First-principles data

monoclinic IGZO (P2/m), Zn antisite on the Ga site, Ga and Zn ordered in rows, charge +1, spin 1, about Cs symmetry, nucleus: In with 6 O at 2.14 to 2.24 Å, 3.28 Å from the atom with the most spin, mean of 2 alike by HSE06 (remark: the isotropic part lacks core polarization) => smallest-magnitude principal value of the ¹¹⁵In hyperfine tensor -12.3 MHz, principal ¹¹⁵In hyperfine coupling constant of intermediate magnitude -12.9 MHz, largest-magnitude principal value of the ¹¹⁵In hyperfine tensor -13.1 MHz